Computed values

crystal, space group, theory, result
Pd2Ba2Sb, "C2/c, #15", r2SCAN+rVV10, number of 5p electrons per barium atom in filled states 6.0; mean energy of the filled barium 5p states measured from the Fermi level -13.69 eV; number of 4d electrons per palladium atom in filled states 9.6; mean energy of the filled palladium 4d states measured from the Fermi level -2.58 eV; number of 5s electrons per antimony atom in filled states 1.7; mean energy of the filled antimony 5s states measured from the Fermi level -9.30 eV
ordered BaTe0.5S0.5, "P6_3/mmc, #194", r2SCAN+rVV10, number of 3p electrons per sulfur atom in filled states 5.5; barycentre of the filled part of the S 3p band referenced to the valence band edge Ev -1.73 eV
Pd2CaSbH, "Cmcm, #63", r²SCAN, number of 1s electrons per hydrogen atom in filled states 1.3; mean energy of the filled hydrogen 1s states measured from the Fermi level -5.69 eV
In3HgK, "I4mm, #107", r²SCAN, number of 5p electrons per indium atom in filled states 2.2; mean energy of the filled indium 5p states measured from the Fermi level -2.66 eV